Simulation summary

Calculations on RbFeGaF6 (space group P312) (+1.2% shear strain between [0001] and [1-100]) with rSCAN yield a largest spin moment on one atom of 3.617 μB.
Calculations on Zr$_{2}$Ti$_{2}$Fe$_{2}$As$_{3}$ (space group Imm2, no. 44) with r²SCAN+rVV10 (remark: doubtful: it includes the strain energy of another functional's geometry) yield a formation energy of -0.82 eV/atom.
With DFT-r2SCAN, we obtain for In5GaP3Sb3 (space group P3m1) a bulk modulus of 55 GPa.
Calculations on RuCo$_{2}$IrRh$_{2}$Al$_{6}$ (space group Pmm2, no. 25) (ordering with Pmm2 symmetry, 33% of pairs unlike) with DFT-PBEsol yield a density of states within about 0.4 eV of the Fermi level of 0.301 states/eV per atom.
Calculations on SrLiAs (space group P6$_{3}$/mmc, no. 194) with DFT (LDA) yield a formation energy of -1.08 eV/atom.
With vdW-DF-cx, we obtain for AlNbO$_{4}$ (space group P2$_{1}$2$_{1}$2, no. 18) (ε$_{biax}$ = +1% in the (100) plane, all other strains zero) an energy relative to the unstrained cell of 3.151 meV/atom and a mean in-plane stress, positive in tension of 4.777 GPa.
Calculations on Y$_{2}$SSe$_{2}$ (space group R3m, no. 160) (constrained to the Bi$_{2}$SSe$_{2}$ lattice) with SevenNet-l3i5+D3(BJ) (machine-learned potential) yield a shear modulus (Hill average) of 13.77 GPa, a Young's modulus (Hill average) of 35.91 GPa, an elastic constant C11 of 86.03 GPa, an elastic constant C12 of 26.10 GPa, an elastic constant C13 of 16.07 GPa and an elastic constant C33 of 28.90 GPa.
With DFT-PBEsol, we obtain for Hg3WN4 (space group I-42m) a formation energy of 0.47 eV/atom.